Calculated properties

Formula	Space group	Functional	Elastic shear modulus [GPa]	Modulus of elasticity in tension [GPa]
Al<sub>4</sub>InAs<sub>5</sub>	P2<sub>1</sub>, no. 4	r²SCAN+rVV10	41	103
W<sub>3</sub>HfO<sub>8</sub>	P3m1, no. 156	r²SCAN+U	119	302
CuTa2O6	P21/c	DFT-r2SCAN	64	163
AlYN<sub>2</sub>	P3<sub>1</sub>21, no. 152	DFT-r2SCAN	90	229
Mo<sub>2</sub>Hg<sub>2</sub>O<sub>7</sub>	P-1, no. 2	DFT-r2SCAN	27	67
PdSrH<sub>4</sub>	C2/c, no. 15	r²SCAN+rVV10	21	53
zirconium(II) chloride (ZrCl<sub>2</sub>)	P6<sub>3</sub>/mmc, no. 194	r²SCAN+D4	21	53
Ta4C3SCl	R3m	DFT-PBEsol	58	142
ZnMg<sub>2</sub>Li<sub>6</sub>Si<sub>3</sub>Te<sub>12</sub>	I-4, no. 82	DFT-r2SCAN	12	32
Al<sub>3</sub>Zn<sub>3</sub>Ti<sub>2</sub>	Pmmm, no. 47	DFT-PBEsol	84	202
BaLaZnTl	F-43m	DFT-r2SCAN	18	46
Zr<sub>4</sub>N<sub>5</sub>	I4/m, no. 87	DFT-r2SCAN	129	321
VCuK<sub>2</sub>Se<sub>2</sub>S<sub>2</sub>	C2, no. 5	DFT-r2SCAN	11	28
RhSrSi<sub>3</sub>	I4mm, no. 107	DFT-r2SCAN	50	130
zirconium digermanide (ZrGe<sub>2</sub>)	Cmcm, no. 63	DFT-r2SCAN	78.8	193
Tl4Ge8S3	R-3m	r²SCAN+rVV10	24	60
BaTeF<sub>6</sub>	P2<sub>1</sub>, no. 4	r²SCAN+rVV10	19	51
Ni2CrWO8	Pmmn	DFT-r2SCAN	51	127
Zn<sub>4</sub>Si<sub>8</sub>O<sub>23</sub>B<sub>2</sub>	P1, no. 1	DFT-r2SCAN	25	59
BiHfSbO4S	P21/c	r²SCAN+rVV10	50	128
ThFe2P2	P3221	DFT-r2SCAN	71	183
Sn<sub>4</sub>SiTe<sub>5</sub>	P1, no. 1	r²SCAN+rVV10	24	57
IrScTe	Pnma, no. 62	r²SCAN+rVV10	38	104
VWSe2S2	P-6m2	r²SCAN+rVV10	33	81